Simulation summary

[DFT-PBEsol] RbTl2TaO4 (Cm): E_form = -1.83 eV atom⁻¹
[rVV10] TaNbMo₈ (Cmmm, No. 65) (remark: doubtful: it includes the strain energy of another functional's geometry): E_form = -0.07 eV atom⁻¹
[r2SCAN+SOC] Sn₄S₃Se (Pmmm, No. 47): E_form = -0.39 eV atom⁻¹
[r2SCAN+D3(BJ)] Ag₂Bi₂O₂SSe (P4mm, No. 99): E_form = -0.75 eV atom⁻¹
[DFT-PBEsol] SnNb₄Ge₅ (R3m, No. 160): E_form = 0.04 eV atom⁻¹
[DFT-r2SCAN] SnIn₄Te₇ (P3̄m1, No. 164) (remark: doubtful: it includes the strain energy of another functional's geometry): E_form = -0.35 eV atom⁻¹
[PET-MAD-S 1.6 (machine-learned potential)] TiRhPdAg (Pmmm): E_form = -0.40 eV atom⁻¹
[DFT-HSE06] SbFeO₃ (Pm, No. 6) (remark: not the ground state): E_form = -1.39 eV atom⁻¹
[RPA@r2SCAN] MgZn4O5 (I4/m): E_form = -1.93 eV atom⁻¹
[BEEF-vdW] SrPdH₂ (R3̄m, No. 166): E_form = -0.49 eV atom⁻¹
[r2SCAN+rVV10] LaCuAgGe₂ (I4̄m2, No. 119): E_form = -0.54 eV atom⁻¹
[TM] Ti₄O₅ (I4/m, No. 87): E_form = -2.82 eV atom⁻¹
[optB86b-vdW] Si₂Sb₂Te₃Se₃ (P1, No. 1): E_form = -0.21 eV atom⁻¹
[rev-vdW-DF2] MgLaRu2Ge2 (P4mm): E_form = -0.51 eV atom⁻¹
[optB88-vdW] Zr₄AuIn₃ (P4/mmm, No. 123): E_form = -0.39 eV atom⁻¹
[DFT-r2SCAN] Cr₂MoIr₆Zn₃ (Cmmm, No. 65): E_form = -0.22 eV atom⁻¹
[DFT-r2SCAN] Hf3SSe2Te3 (P3m1) (remark: doubtful: it includes the strain energy of another functional's geometry): E_form = -1.31 eV atom⁻¹
[DFT-r2SCAN] SrAl2Po4 (I422): E_form = -0.74 eV atom⁻¹
[DFT (LDA)] Cs₂Te₅ (C2/m, No. 12): E_form = -0.58 eV atom⁻¹
[optB88-vdW] In₅GaAs₂Sb₄ (Cm, No. 8): E_form = -0.14 eV atom⁻¹
[MS-PBEl] PtN₂ (platinum pernitride) (Pa3̄, No. 205): E_form = 0.57 eV atom⁻¹
[PBEsol+D3(BJ)] MgCd₃Zn₃S₇ (R3m, No. 160) (remark: doubtful: it includes the strain energy of another functional's geometry): E_form = -0.90 eV atom⁻¹
[SevenNet-0 (machine-learned potential)] BaMgAs₂ (P6̄m2, No. 187): E_form = -0.83 eV atom⁻¹
[DFT-PBEsol] Sr₆Ag₃AlSn₂ (C2, No. 5): E_form = -0.37 eV atom⁻¹
[DFT-HSE06] BaAlGaSn2 (I-4m2) (remark: doubtful: it includes the strain energy of another functional's geometry): E_form = -0.32 eV atom⁻¹
[DFT-r2SCAN] Zn₄STe₃ (Pmm2, No. 25): E_form = -0.63 eV atom⁻¹
[rMS-RPBEl] Al3PAs2 (Imm2): E_form = -0.57 eV atom⁻¹
[LAK] ScIn₂Al (I4̄m2, No. 119): E_form = -0.26 eV atom⁻¹
[PET-OMat-S (machine-learned potential)] Ag₃Rh (P6₃/mmc, No. 194): E_form = 0.20 eV atom⁻¹
[DFT-r2SCAN] Ga₂AlB₂P₅ (Cm, No. 8): E_form = -0.37 eV atom⁻¹
[DFT-PBEsol] CsGaS₂ (R3̄m, No. 166): E_form = -0.83 eV atom⁻¹
[rVV10] PdSiS₃ (C2/m, No. 12): E_form = -0.62 eV atom⁻¹